DFT results

- substrate-free HfO2 film with a thickness of 6 cation layers, cut parallel to the (100) plane of the polar Pca21 crystal, c as polar axis, both surfaces N-substituted, each with 1 × 2 N replacing 1 × 3 O per 25 Å²: r²SCAN on r²SCAN+rVV10 geometries (remark: not checked against measurements; the bare film is only metastable) oxygen-to-nitrogen exchange reaction energy of the bare film with NH3, evolving H2O, per 3 O replaced by 2 N (negative when favoured) 5.402 eV
- a free-standing (011) film of 8 cation layers cut from polar orthorhombic (Pca21) ZrO2, polar axis c, with 1 × (Cl⁻ added on the positive face and H⁺ added on the negative face) per 38 Å² cell: PBEsol on r²SCAN+rVV10 geometries (remark: not checked against measurements; the bare film is only metastable) E_ads per charge pair put on the faces of the bare film by taking up HCl (negative if favourable) -2.828 eV
- substrate-free Hf0.5Zr0.5O2 film with a thickness of 4 cation layers, cut parallel to the (101) plane of the polar Pca21 crystal, c as the polar axis, Hf and Zr alternating plane by plane, 37 Å² slab cell with 1 × (F replacing O on its negative face plus F⁻ added on its positive face): r²SCAN+rVV10 (remark: not checked against measurements; the bare film is only metastable) energy of reaction of HF with the clean slab to give surface charges and H2O, per charge pair (negative if downhill) -3.749 eV, ionisation energy minus that of the adsorbate-free film (taken from the bulk valence band edge, mean of both sides) 1.29 eV
- substrate-free film of 6 cation layers cut parallel to (0001) from a wurtzite-type ZnO crystal (P63mc), 2×2 supercell, 4 NH2⁻ adsorbed on the positive surface and as many H⁺ on the negative surface per 36 Å² cell: r²SCAN on r²SCAN+rVV10 geometries (remark: not checked against measurements; includes the effect of the field from its faces' net charge; the bare film is only metastable) E_ads per charge pair put on the faces of the bare film by taking up NH3 (negative if favourable) -0.867 eV